Calculated properties

compound	space group	theory	enthalpy of formation [eV/atom]
cubic TiPt₆In	Fm3̄m, no. 225	r2SCAN meta-GGA	-0.67